Formula	Case	Theory	Remark	Result
otherwise H-saturated Ge(001)(2×1)	reaction SiH2CH3* + H* → SiH2* + CH4(g) (elimination from an adsorbed fragment; the group's CH3 leaves with the other site's H) at neighbouring atoms of two dimers in one row (Ge-SiH2CH3 and Ge-H), 2.56 nm² supercell	HSE06-D3(BJ)//r2SCAN+rVV10	not checked against measurements; a state with two lone dangling bonds may have a lower, spin-polarized form; its electronic state is in doubt; other bonds change too; the path's product lies well above the lowest	reaction energy ΔEr to the isolated products 1.47 eV; desorption energy of the gaseous product 0.14 eV
bond scission of adsorbed CH₃CH₂CH₂CH₂ that gives CH₃CH₂CH₂CH* and H* on rhodium (100)	-	rev-vdW-DF2	not checked against measurements	ΔE of reaction with adsorbates at infinite separation -0.30 eV
(101) surface of α-cristobalite SiO₂ with 4.9 Q³ silanols per nm²	reaction Mg-O-H* + Zr(NMe2)4 → Mg-O-Zr(NMe2)3* + HNMe2 (next cycle's ligand exchange; following O-H* + MgCp2 → O-Mg(C5H5)* + CpH and then O-Mg(C5H5)* + H2O → O-Mg(OH)* + CpH; the grafted Mg is bonded to two O and one OH of the surface), cell area 1.63 nm²	HSE06-D3(BJ)//r2SCAN+rVV10 with a ωB97M-V cluster correction	not checked against measurements; the starting surface has a lower form	energy of the separated products relative to the separated reactants -1.60 eV; E(adsorbed products before desorption) − E(separated reactants) -2.90 eV; desorption energy of the gas-phase product 1.30 eV
α-AlF₃(01-12), 5c site	ligand transfer F* + Ga(NMe2)3 → NMe2* + GaF(NMe2)2, which hands NMe2 to a top Al atom (originally bonded to 5 F), 1.92 nm² supercell	rev-vdW-DF2//r2SCAN+rVV10	not checked against measurements; other bonds change too	net reaction energy including product desorption, relative to the separated reactants 0.63 eV; product desorption energy 2.57 eV
Ta(110) with 3.3 F per nm² on its terrace	etch step *TaF2 + *F → TaF3(g) (the Ta is an adatom, and takes F from the terrace), 1.23 nm² cell	rev-vdW-DF2//r2SCAN+rVV10	not checked against measurements	reaction energy with the products still adsorbed 0.92 eV; E_rxn to the adsorbed product (lowest-energy configuration found) 0.61 eV
the reaction AlH(CH3)2I* + Cu* → AlH(CH3)I* + Cu(CH3)* on Al/Cu-terminated η2-CuAl(001) (axes b < c < a)	-	optB88-vdW//rev-vdW-DF2	this method puts whole depositions too far uphill	ΔE of reaction with adsorbates at infinite separation -0.42 eV
otherwise clean Si(001)-2×1, strained by +1.5% in its plane	reaction SiH2Cl* → SiHCl* + H* (decomposition of an adsorbed fragment; the group's H moves to a surface Si atom that is two bonds from its site) at the two atoms of one dimer (Si-SiH2Cl and Si-Cl), 2.44 nm² cell	r2SCAN+rVV10	not checked against measurements; a bare dimer is flat rather than buckled in some state; on this stretched face a flat dimer may be lower; the reference surface relaxed to a lower form	reaction energy into the product at the optimal site identified -0.93 eV
Si0.5Ge0.5(100)-(2×1), with one F on each dimer atom	etch step (*Ge)GeF3 + *Ge-F → *Ge + *Ge + GeF4(g) (GeF4 leaving, with a neighbour's F; once the site has reacted with 2 F2), 1.22 nm² cell	HSE06-D3(BJ)//r2SCAN+rVV10	not checked against measurements; one random arrangement of the alloy	reaction energy with the products still adsorbed 1.03 eV